Computed values

Task: estimate the r2SCAN result for ZrO2 in P21/c (baddeleyite structure, axes a < b < c, β = 99°, in shear on (110) along [001], other stresses relaxed).
Answer: Cauchy shear stress τ under 13.1% shear deformation 9.63 GPa

Task: estimate the r2SCAN result for lithium diffusion by exchange with a vacancy in RuTi in Pm-3m, no. 221 (Ru-site substitutional–vacancy pair, vacancy also on the Ru site) (remark: not checked against measurements).
Answer: vacancy–solute binding energy, positive for attraction 0.01 eV

Task: estimate the r2SCAN result for the O atom (of those within 4 Å) whose 1s level changes most at an O vacancy holding one H (charge +1) in amorphous Ga-Zn-O with Ga:Zn = 1:2 (remark: such values missed their lab check; a learned potential made the glass; some sites include a lasting rearrangement of the glass).
Answer: mean absolute nuclear quadrupole coupling constant C_Q of oxygen-17 across 21 sites 3.29 MHz, lower end of the range of ¹⁷O C_Q magnitudes across 21 sites 1.63 MHz, maximum magnitude of the ¹⁷O quadrupolar coupling constant C_Q over 21 sites 5.98 MHz, ¹⁷O C_Q magnitude std. dev. (1σ, 21 sites) 1.35 MHz, mean magnitude of the ¹⁷O quadrupolar coupling constant C_Q over the 5 sites coordinated by 1 Ga and 2 Zn 4.76 MHz and mean magnitude of the ¹⁷O quadrupolar coupling constant C_Q over the 10 sites coordinated by 1 Ga and 3 Zn 2.42 MHz

Q: What does BEEF-vdW on rev-vdW-DF2 geometries give for an ordered monolayer of the phosphonic acid C12H27O3P (R-PO(OH)2 → RPO3H* + ½ H2, R = dodecyl) on (111) face of bare platinum (coverage 5 molecules nm⁻², 1 per surface cell) (remark: not checked against measurements; includes a rearrangement of the surface)?
A: The energy of reaction per attached molecule starting from the unfunctionalised substrate and the gas (negative if downhill) is -0.84 eV.

Task: estimate the ωB97M-V/SMD//B3LYP-D4 result for the second intermediate in the aqueous cleavage of the Ge-Si bond of GeH2(SiH3)-SiH3 (a cluster model of SiGe) by F⁻ (6 further explicit waters, etchant at 1 mol/L, direct path with no adduct; at this point: with the bond broken and a new group on the center).
Answer: IAO net charge q(Ge) of the central atom 0.67 e and intrinsic atomic orbital (IAO) charge of the departing silicon -0.30 e

Q: What does HSE06 give for the zinc-sodium pair (ZnCu–NaCu) in cuprite Cu2O (most favourable atomic arrangement for each defect charge) (remark: the supercell may bias an open shell's anisotropy; not checked against measurements)?
A: The ΔE^f (q = 0, hydrostatic, ΔV/V_0 = +1.5%) is -106 meV, the change in defect formation energy at -2% biaxial strain in the (001) plane, most favorable orientation, charge state 0 is 22 meV, the change in defect formation energy at +2% biaxial strain in the (001) plane, most favorable orientation, charge state 0 is -66 meV, the ΔE_form (-1% strain, uniaxial stress ∥ [110], q = 0, most stable orientation) is 0 meV and the ΔE_form (+1% strain, uniaxial stress ∥ [110], q = 0, most stable orientation) is -18 meV.

Task: estimate the r2SCAN result for the recoil ejection of GaCl from the surface of rearranged form of bare β-Ga2O3(010), then modified (O replaced by 2 Cl: 0.7 per nm²) (GaCl with its shared ligands kicked outward normal to the surface, its Ga bonded to 3 surface O atoms and its Cl atoms making 1 bonds to surface Ga, Ga 0.93 Å under the uppermost atom, 1.37 nm², 0 K) (remark: not checked against measurements).
Answer: frozen-fragment dissociation energy for loss of neutral GaCl 7.67 eV

Q: What does ωB97X-D3(BJ) give for the product complex for the gas-phase ligand-exchange reaction HfF4 + Ga(CH3)3 → Hf(CH3)F3 + Ga(CH3)2F (2S+1 = 1)?
A: The entropy minus the summed entropies of the isolated reactants, all at 1 bar and 298 K is -154.5 J/(mol K), the F···Ga separation in the additional bonding contact between the reactants is 1.98 angstrom, the MBO of the extra F–Ga bond between the two reactants is 0.40 and the Hirshfeld charge of the first reactant fragment is -0.16 e.